Simulation summary

| compound | symmetry | method | result |
|---|---|---|---|
| monoclinic LiCa2IO6 | P2_1/c, No. 14 | r²SCAN | bulk modulus 92 GPa |
| RbVBP2O8(OH) | P21/c | r2SCAN+U | volume 12.4 Å³/atom |
| YHfPt4Si2 | Amm2 | r²SCAN | unscreened plasma energy of free electrons 3.26 eV; least unscreened plasma energy over polarisations 2.13 eV; lowest plasmon 18.02 eV; sunlight absorbed by an opaque piece 52 %; daylight through a 10 nm film 21 %; width of hyperbolic range 0.00 eV |
| cubic Sc2CuAl | Fm-3m, No. 225 | r²SCAN | volume 18.5 Å³/atom |